DFT results

At the r²SCAN+rVV10 level, hcp Co (P63/mmc) shows an energy required to separate the solid into free neutral atoms of 4.97 eV atom⁻¹. In experiments on it, the cohesive energy is 4.39 eV per atom (0 K).
At the r2SCAN level, BiCsGeS₄ (P2₁/c) shows an energy required to separate the solid into free neutral atoms of 3.43 eV atom⁻¹.
At the r2SCAN level, ordered In₀.₅Al₀.₅P (I4̄2d) shows an energy required to separate the solid into free neutral atoms of 3.76 eV atom⁻¹.
According to r²SCAN+rVV10, CsCl-type CsI has an energy required to separate the solid into free neutral atoms of 2.92 eV atom⁻¹. In the lab, it shows a cohesive energy of 124.7 kcal/mol.
At the r2SCAN level, Sn₂LiAs₂ (R3̄m) shows an energy required to separate the solid into free neutral atoms of 3.06 eV atom⁻¹.
According to r²SCAN+rVV10, K2B4O7 (P-1) has an energy required to separate the solid into free neutral atoms of 6.22 eV atom⁻¹.
At the r2SCAN level, L12 ZrRh3 (Pm-3m) shows an energy required to separate the solid into free neutral atoms of 6.22 eV atom⁻¹.
According to r²SCAN+rVV10, Ti₃GeC₂ MAX phase has an energy required to separate the solid into free neutral atoms of 6.69 eV atom⁻¹.
According to r2SCAN, Th₂S₃ (Pnma) has an energy required to separate the solid into free neutral atoms of 6.36 eV atom⁻¹.
At the r2SCAN level, cubic perovskite IrBaO₃ shows an energy required to separate the solid into free neutral atoms of 5.25 eV atom⁻¹.
At the r2SCAN level, K2Si4O9 (P63/m) shows an energy required to separate the solid into free neutral atoms of 5.90 eV atom⁻¹.
According to r2SCAN, antifluorite Rb₂S has an energy required to separate the solid into free neutral atoms of 2.70 eV atom⁻¹. In experiments on it, the cohesive energy is 2.75 eV per atom (heats of formation).
According to r²SCAN+rVV10, VCl₃ (R3̄) has an energy required to separate the solid into free neutral atoms of 3.91 eV atom⁻¹. In experiments on it, the cohesive energy is 3.76 eV per atom (heats of formation).
According to r²SCAN+rVV10, Mn2Al3Si3O11(OH)3 (P21/m) has an energy required to separate the solid into free neutral atoms of 5.84 eV atom⁻¹.
According to r²SCAN+rVV10, Ce15B8N25 (R-3c) has an energy required to separate the solid into free neutral atoms of 6.57 eV atom⁻¹.
According to r²SCAN+rVV10, rock salt ZrC (Fm3̄m) has an energy required to separate the solid into free neutral atoms of 7.88 eV atom⁻¹. When it is measured, the cohesive energy is 7.92 eV per atom (cubic, atomization energy from thermochemical data at 298 K).